Q: What does r²SCAN ΔSCF give for Cd on Ga's site next to a vacancy of N in wurtzite GaN (P63mc) (charge 0, atom: Cd with 3 N at 2.24 Å and 3 Ga at 2.84 to 2.87 Å, part of the defect) (remark: such values missed their lab check, which had only other elements)?
A: The core-level Cd 3d binding-energy shift (relative to Cd on Ga's site at charge -1) is 1.11 eV, the initial-state part of the Cd 3d shift (relative to Cd on Ga's site at charge -1) is 1.48 eV and the final-state (screening) part of the Cd 3d shift (relative to Cd on Ga's site at charge -1) is -0.37 eV.